Computed values

Experimentally, unstrained BeO (bromellite, P63mc) has a highest zone-centre phonon of 1097 cm⁻¹ (Raman). With Tersoff (force field), we obtain for beta-BeO ([110] axis strained uniaxially by -2%) (remark: without LO-TO splitting) a highest-frequency Γ mode without LO–TO splitting of 2038 cm^-1. With r2SCAN+D3(BJ), we obtain for CdSbSe3 [R-3] (remark: without LO-TO splitting) a highest-frequency Γ mode without LO–TO splitting of 256 cm^-1.